| Crystal | Case | Method | Remark | Result |
|---|---|---|---|---|
| ZnO(0001) (wurtzite, hydroxylated, 5.6 bridging OH/nm²) | Si atom (bonded to 3 H and N) of intact adsorbed trisilylamine, coverage 0.92 per nm² | HSE06 ΔSCF on r2SCAN+rVV10 geometries | not checked against measurements; the slab has an unscreened polarization field; at best metastable, as a reacted form is lower; a bond of the surface opens | Si 2p3/2 binding energy shift relative to Si bonded to 3 H and N in gas-phase SiH3(NSi2H6) -2.89 eV |
| H-covered Ru(0001) (θ = 1 ML, fcc sites) | Si atom (bonded to 3 O and C) of intact adsorbed (3-aminopropyl)triethoxysilane, coverage 0.63 per nm² | RPBE ΔSCF on r2SCAN+rVV10 geometries | not checked against measurements; at best metastable, as a reacted form is lower; the hole is probably overscreened in this small cell | core-level Si 2p3/2 binding-energy shift (relative to Si bonded to 3 O and C in gaseous APTES, after adding the adsorbate-free surface's work function) 0.03 eV |
| bare W(110) | Si atom (bonded to 4 W of the surface) of reacted SiH2 (split into Si (on W) and 2 × H (on W)), coverage 0.88 per nm² | PBEsol ΔSCF on r2SCAN+rVV10 geometries | not checked against measurements; other products may be lower | work-function-corrected Si 2p3/2 binding energy shift vs. Si with 2 bonded H neighbours in SiH2 vapour (Φ of the adsorbate-free surface added) -5.06 eV |
| clean Ge(100)-p(2×2) with buckled dimers | Si atom (bonded to H and 3 C) of intact adsorbed SiHMe3, coverage 0.78 per nm² | HSE06 ΔSCF on r2SCAN+rVV10 geometries | not checked against measurements | core-level Si 2p3/2 binding-energy shift (relative to Si bonded to H and 3 C in gaseous SiHMe3) -0.35 eV |
| a-HfO2 (6.7 OH/nm²) | Si atom (bonded to 4 I, and to 2 O of the surface) of intact adsorbed SiI4, coverage 0.84 per nm² | r2SCAN ΔSCF on r2SCAN+rVV10 geometries | not checked against measurements; one small patch, and a learned potential made the glass; at best metastable, as a reacted form is lower | Si 2p3/2 BE shift from Si with 4 bonded I neighbors in SiI4 vapor -1.78 eV; initial-state Si 2p3/2 chemical shift referenced to Si bonded to 4 I atoms in the free SiI4 molecule -0.90 eV; final-state component ΔE_final of the Si 2p3/2 shift from Si bonded to 4 I in SiI4 gas -0.88 eV |
| GaN(0001), with OH on three in four of the top Ga atoms and H2O on the rest | Si atom (in C3H9Si; bonded to 3 C, and to O of the surface) of reacted SiMe3Cl (split into C3H10OSi (with OH from the slab, with no bond to the surface) and Cl (on Ga)), coverage 0.95 per nm² | r2SCAN ΔSCF on r2SCAN+rVV10 geometries | not checked against measurements; the slab has an unscreened polarization field; the surface is metastable, as it has a lower form; other products may be lower | Si 2p3/2 binding energy shift relative to Si bonded to 3 C and one Cl in gas-phase SiMe3Cl -1.12 eV; ΔBE_initial(Si 2p3/2) vs. Si bonded to 3 C and Cl in gas-phase SiMe3Cl -0.33 eV; screening contribution to the Si 2p3/2 binding-energy shift relative to Si bonded to 3 C and Cl in chlorotrimethylsilane vapour -0.79 eV |
| clean Rh(111) | Si atom (bonded to C and 3 Cl) of intact adsorbed SiMeCl3, coverage 1.01 per nm² | PBEsol ΔSCF on r2SCAN+rVV10 geometries | not checked against measurements; at best metastable, as a reacted form is lower | core-level Si 2p3/2 binding-energy shift (relative to Si bonded to C and 3 Cl in gaseous SiMeCl3, after adding the adsorbate-free surface's work function) -1.16 eV |
| clean Si0.5Ge0.5(100)-p(2×2) with buckled dimers | Si atom (in F3Si; bonded to 3 F, and to Ge of the surface) of reacted SiF4 (split into F3Si (on Ge) and F (on Si)), coverage 0.82 per nm² | PBEsol ΔSCF on r2SCAN+rVV10 geometries | not checked against measurements; one random arrangement of the alloy; other products may be lower | Si 2p3/2 BE shift from Si with 4 bonded F neighbors in SiF4 vapor -4.02 eV |